{"compound": "cadmium sulfide", "space_group": "P6_3mc", "system": "keeping the CdSe lattice", "lab value": "unstrained CdS (P63mc): electron mass = 0.2 m_e (at Γ)", "method": "DFT-PBEsol", "electron effective mass m* [m0]": 0.10}